With HSE06, we obtain for Er vacancy in NaErS2 (R-3m) (remark: further charges may be stable; 4f levels left out) a transition level above valence band (+3/+1) of 0.43 eV, a transition level below conduction band (+3/+1) of 2.82 eV, a transition level above valence band (+1/-1) of 1.20 eV, a transition level below conduction band (+1/-1) of 2.06 eV, a transition level above valence band (-1/-3) of 1.40 eV and a transition level below conduction band (-1/-3) of 1.85 eV.